DFT results

r2SCAN+rVV10 predicts that Cd2As3I (C2/c) has a mean Bader effective charge QB of Cd of 0.63 e, a mean Bader effective charge QB of As of -0.24 e and a mean Bader effective charge QB of I of -0.54 e.

DFT-r2SCAN predicts that Gd2YMg3Pd2Au (Amm2) has a mean Bader effective charge QB of Gd of 1.38 e, a mean Bader effective charge QB of Y of 1.59 e, a mean Bader effective charge QB of Mg of 1.35 e, a mean Bader effective charge QB of Pd of -2.59 e and a mean Bader effective charge QB of Au of -3.22 e.

DFT-r2SCAN gives Ba6IrPtAu2 (R3) a mean Bader effective charge QB of Ba of 1.08 e, a mean Bader effective charge QB of Ir of -1.97 e, a mean Bader effective charge QB of Pt of -1.70 e and a mean Bader effective charge QB of Au of -1.40 e.

r2SCAN+U+rVV10 gives BaMnIn2I6 (R3) a mean Bader effective charge QB of Ba of 1.50 e, a mean Bader effective charge QB of Mn of 1.24 e, a mean Bader effective charge QB of In of 0.65 e and a mean Bader effective charge QB of I of -0.67 e.

DFT-r2SCAN gives Y2IrSn6 (Cmmm) a mean Bader effective charge QB of Y of 1.56 e, a mean Bader effective charge QB of Ir of -1.35 e and a mean Bader effective charge QB of Sn of -0.30 e.

DFT-r2SCAN predicts that Mg3Pd3Ga8 (Immm) has a mean Bader effective charge QB of Mg of 1.60 e, a mean Bader effective charge QB of Pd of -1.09 e and a mean Bader effective charge QB of Ga of -0.19 e.

DFT-r2SCAN gives MgTi2Pt3 (P4/mmm) a mean Bader effective charge QB of Mg of 1.60 e, a mean Bader effective charge QB of Ti of 1.45 e and a mean Bader effective charge QB of Pt of -1.50 e.

DFT-r2SCAN gives Y2ZnGa (P4/mmm) a mean Bader effective charge QB of Y of 1.47 e, a mean Bader effective charge QB of Zn of -1.32 e and a mean Bader effective charge QB of Ga of -1.62 e.